Formula	Space group	Case	Theory	Remark	Mean biaxial stress (tension positive) [GPa]
MoSeTe	P-6m2, #187	(0001) plane strained biaxially by -3%, remaining dimensions unchanged	rev-vdW-DF2	-	-6.468
Zn2GeSiN4	Pc	+3% biaxial strain in the (010) plane, other dimensions held	GGA-PBEsol	-	12.38
CCrNTi	Cm, #8	(001) plane strained biaxially by +1.5%, remaining dimensions unchanged	SevenNet-l3i5 (machine-learned potential)	-	9.478
Pt3Al7	Im-3m	-1% biaxial strain in the (110) plane	LDA	-	-1.966
rhombohedral BaO3Ti	R3m, #160	under biaxial strain of -3% in the (0001) plane	GGA-PBEsol	-	-11.68
Co2Ag2In3Al3	Pm	-1.5% biaxial strain in the (001) plane	vdW-DF-C09	-	-2.160
AsIn2N	Pmn2_1, #31	under biaxial strain of +1.2% in the (001) plane	GGA-PBE	-	1.378
wurtzite MgTe	-	under biaxial strain of +2.4% in the (0001) plane	LDA	-	1.509
HfO8Si2Sn	I-4m2, #119	(001) plane strained biaxially by -1.5%, remaining dimensions unchanged	GGA-PBEsol	-	-7.732
Ge3N8Si3	Imm2, #44	(001) plane strained biaxially by -2.25%, remaining dimensions unchanged	GGA-PBEsol	-	-16.22
Mo4SeTe7	Pm, #6	under biaxial strain of -1.5% in the (001) plane	rev-vdW-DF2	-	-2.472
GaAlSb2	Cm	+2.4% biaxial strain in the (001) plane	LDA	-	2.230
Ga3InO6	R3, #146	under biaxial strain of +2.4% in the (0001) plane	GFN1-xTB (tight binding)	-	5.846
Ba2LaCu3O7	Pmmm	+3% biaxial strain in the (001) plane	r²SCAN	-	7.304
GaIn3O6	R3, #146	under biaxial strain of -2% in the (0001) plane	GGA-PBE	-	-6.749
TiSiO4	C2	+0.5% biaxial strain in the (001) plane	MACE-MPA-0 (machine-learned potential)	-	0.268
Ag3AuIn	R3m, #160	under biaxial strain of +0.75% in the (0001) plane	GGA-PBEsol	-	0.942
ScInAl2O6	R3	-2% biaxial strain in the (11-20) plane	GGA-PBEsol	-	-6.825
CdSiO3	C2/m	-4.5% biaxial strain in the (100) plane, other dimensions held	GGA-PBE	-	-17.55
BaCaTi2O6	P4/mmm	+1.5% biaxial strain in the (001) plane	GGA-PBEsol	-	5.306
AsLu2O8P	I-4m2, #119	(100) plane strained biaxially by +1.6%, remaining dimensions unchanged	GGA-PBEsol	-	6.247
B2CNi2Pr	I4/mmm, #139	(110) plane strained biaxially by +2.4%, remaining dimensions unchanged	GGA-PBEsol	-	9.151
willemite-II N4Si3	-	under biaxial strain of +1.2% in the (111) plane	GGA-PBEsol	-	7.057
WMoSi4	P2	+3% biaxial strain in the (001) plane	GGA-PBEsol	-	11.28
rhombohedral GeI3Rb	R3m, #160	under biaxial strain of -3% in the (10-10) plane	GGA-PBEsol	-	-1.229
Ge2N4Si	Cc, #9	(001) plane strained biaxially by +1.5%, remaining dimensions unchanged	GGA-PBEsol	-	7.532
cubic BaSnO3	Pm-3m	+3% biaxial strain in the (111) plane, other dimensions held	r²SCAN	-	9.883
CdO3Sn	C2/m, #12	(001) plane strained biaxially by +2%, remaining dimensions unchanged	LDA	-	5.641
As2In5Sb3	I-4m2, #119	under biaxial strain of -2.25% in the (001) plane	r2SCAN+SOC	-	-1.610
MoO6W	P4mm, #99	under biaxial strain of +2.4% in the (110) plane	GGA-PBEsol	-	7.969
CaCu3Zn2	Cmmm, #65	under biaxial strain of -3% in the (010) plane	GGA-PBE	doubtful	-4.508
Si5Ge2Sn3	R3m	-1.5% biaxial strain in the (0001) plane	GGA-PBEsol	-	-2.116